{"compound": "LuPb2AsO6", "space_group": "P4/mmm", "system": "under 10 GPa pressure", "method": "r²SCAN", "change in cell volume [%]": -5.742}
{"compound": "Sr2HfTiO6", "space_group": "P4/mmm", "system": "at 9 GPa", "method": "PBE", "change in cell volume [%]": -4.795}
{"compound": "Ru4GeSi", "space_group": "P-6m2", "system": "under 4 GPa pressure", "method": "PBEsol", "change in cell volume [%]": -1.513}
{"compound": "zinc copper tin oxide (ZnCu2SnO4)", "space_group": "P4mm", "system": "under 6 GPa pressure", "method": "rev-vdW-DF2", "change in cell volume [%]": -13.51}
{"compound": "lanthanum iron aluminum oxide (La3FeAl2O9)", "space_group": "P4/mmm", "system": "under 12 GPa pressure", "method": "PBEsol", "change in cell volume [%]": -5.158}
{"compound": "lanthanum yttrium copper sulfide (LaYCuS4)", "space_group": "I4mm", "system": "under 15 GPa pressure", "method": "PBEsol", "change in cell volume [%]": -12.13}
{"compound": "PbSnSe2", "space_group": "R-3m", "system": "at 4 GPa", "method": "PBEsol", "change in cell volume [%]": -6.186}
{"compound": "magnesium cadmium zinc oxide (Mg2CdZnO4)", "space_group": "R3m", "system": "under 4.5 GPa pressure", "method": "PBE", "change in cell volume [%]": -2.844}
{"compound": "barium calcium tungsten oxide (BaCaW2O8)", "space_group": "I-4", "system": "under 10 GPa pressure", "method": "r²SCAN", "change in cell volume [%]": -10.43}
{"compound": "BaSnCO", "space_group": "P3m1", "system": "under 2 GPa pressure", "method": "PBEsol", "change in cell volume [%]": -2.620}
{"compound": "Pt2Al3", "space_group": "P-3m1", "system": "at 16 GPa", "method": "r²SCAN", "change in cell volume [%]": -7.570}
{"compound": "tetragonal PbTiO3", "system": "under 2.5 GPa pressure", "method": "PBEsol", "change in cell volume [%]": -3.267}
{"compound": "InAl", "space_group": "R-3m", "system": "at 2 GPa", "method": "PBEsol", "change in cell volume [%]": -3.269}
{"compound": "rutile NbO2", "space_group": "P4_2/mnm", "system": "under 4 GPa pressure", "method": "r²SCAN", "change in cell volume [%]": -1.507}
{"compound": "MnPSe3", "space_group": "R-3", "system": "at 8 GPa", "method": "rev-vdW-DF2", "change in cell volume [%]": -16.04}
{"compound": "Cd3HgZn2Te6", "space_group": "P3m1", "system": "at 1.5 GPa", "method": "PBE", "change in cell volume [%]": -3.631}
{"compound": "zirconium niobium nitride (ZrNb2N3)", "space_group": "P-3m1", "system": "under 4 GPa pressure", "method": "PBEsol", "change in cell volume [%]": -1.250}
{"compound": "CaAl2SnO6", "space_group": "R32", "system": "at 10 GPa", "method": "r²SCAN", "change in cell volume [%]": -4.747}
{"compound": "strontium chromium nitride (Sr3CrN3)", "space_group": "P6_3/m", "system": "under 2.5 GPa pressure", "method": "PBE", "change in cell volume [%]": -4.416}
{"compound": "Cu-In compound CuIn", "space_group": "R-3m", "system": "under 10 GPa pressure", "method": "PBE", "change in cell volume [%]": -10.80}
{"compound": "mercury zinc selenide (HgZnSe2)", "space_group": "P3m1", "system": "under 0.5 GPa pressure", "method": "PBE", "change in cell volume [%]": -1.009}
{"compound": "SrSiSb", "space_group": "R3", "system": "under 1 GPa pressure", "method": "PBEsol", "change in cell volume [%]": -2.273}
{"compound": "Al6NP3Sb2", "space_group": "P3m1", "system": "under 1.5 GPa pressure", "method": "r²SCAN", "change in cell volume [%]": -1.856}
{"compound": "mercury sulfide (HgS)", "space_group": "P3_121", "system": "under 2 GPa pressure", "method": "PBEsol", "change in cell volume [%]": -2.823}